r2SCAN+rVV10 run on FrSbSn (space group P63mc, no. 186) finished: average Bader volume per Fr atom = 45.1 Å^3, average Bader volume per Sn atom = 38.2 Å^3, average Bader volume per Sb atom = 42.2 Å^3
DFT (r2SCAN) run on Ni2Ru3Rh6 (space group P-1) finished: Ni-site V_zz = 1.25 ×10²¹ V/m², η_Q(Ni) = 0.42, magnitude of the Ni quadrupole coupling constant = 4.90 MHz, highest nuclear quadrupole resonance frequency of nickel = 2.52 MHz
r2SCAN+rVV10 run on Sc5Te6 (space group C2/m, no. 12) finished: lightness (L*) = 59, CIELAB red-green coordinate a* = -3, colour coordinate b* = -4, C* (CIELAB color) = 5
DFT (r2SCAN) run on Be2Pt2Sr (space group Fddd, no. 70) finished: d_NN(Pt–Be) = 2.26 angstrom, d_NN(Sr–Be) = 3.18 angstrom
DFT (r2SCAN) run on AuC2PTi4 (space group P-6m2, no. 187) finished: P 3p orbital occupancy per atom = 3.8, DOS-weighted average of E − E_F over occupied P 3p states = -3.44 eV
r2SCAN+rVV10 run on ClFr3H2 (space group P-3m1, no. 164) finished: average Bader volume per Fr atom = 46.4 Å^3, average Bader volume per H atom = 20.0 Å^3, average Bader volume per Cl atom = 38.3 Å^3
r2SCAN shifted to the HSE06 gap run on KNa3O5W (space group C2/m, no. 12) finished: photon energy hν at the 1 per micron onset of direct absorption = 5.39 eV, calculated onset energy in excess of the band gap E_g = 0.02 eV, photon energy hν at the 10 per micron onset of direct absorption = 5.62 eV, direct-transition absorption coefficient α(589 nm) = 0.00 per μm, ideal solar cell efficiency for a 0.5 μm thick absorber with direct absorption only = 0.0 %
DFT (r2SCAN) run on AuPdTa3 (space group I4mm, no. 107) finished: wavelength of the dip in reflectivity = 500 nm, reflectance at the local minimum of the reflection spectrum = 50 %